First-principles data

compound; space group; case; functional; result
SiP2O7; P63/m; -1% biaxial strain in the (0001) plane; MACE-MPA-0 (machine-learned potential); "E(ε) − E(0) 1.108 meV/atom; ⟨σ_∥⟩ (tension positive) -1.494 GPa"
NiGa4; P3121; -; SevenNet-l3i5 (machine-learned potential); "elastic stiffness coefficient c44 15.59 GPa; ν (Hill average) 0.381; longitudinal sound speed in the polycrystalline material 3.532 km s⁻¹; polycrystalline transverse sound velocity 1.547 km s⁻¹; θ_D^el 204.7 K"